When Ca2PtAu (space group Fm-3m) is calculated with r²SCAN, the volume is 22 Å³ per atom.